Simulation summary

| crystal | space group | method | remark | theoretical bandgap [eV] |
|---|---|---|---|---|
| orthorhombic AcAlGe | No. 74 | r²SCAN | - | 0.00 |
| Ti3GaC2 | P63/mmc | r²SCAN | - | 0.00 |
| PbFCl-type calcium fluoride bromide | - | r²SCAN | - | 5.88 |
| tetragonal Be4TeSe3 | No. 121 | HSE | - | 3.09 |
| rhombohedral RbSmO2 | No. 166 | HSE | 4f levels left out | 4.93 |
| cubic perovskite caesium magnesium fluoride | - | HSE | - | 9.09 |
| orthorhombic PbZrS3 | No. 62 | HSE | - | 2.02 |
| tetragonal BaIr2Ge2 | No. 139 | r²SCAN+rVV10 | - | 0.00 |